compound	symmetry	functional	remark	ΔH$_{f}$ [eV per atom]
orthorhombic AlGaNSb	Pmm2	WC	doubtful: it includes the strain energy of another functional's geometry	-0.2
trigonal Ti$_{2}$Se$_{3}$Te	P3m1	PBE+rVV10L	-	-0.9
tetragonal WAs$_{2}$ (tungsten diarsenide)	I4/mmm	MS2	-	0.2
trigonal Ti$_{2}$ZrN$_{3}$	P-3m1	PBEsol	-	-1.9
YCr6Ge6	P6/mmm	PBE	-	-0.2
hexagonal AuAgLa	P-6m2	PBE	-	-0.6
tetragonal Ni$_{4}$La$_{2}$Ge$_{3}$P	P4mm	PBE	-	-0.8
tetragonal InPt$_{5}$Si	P4/mmm	LDA	-	-0.6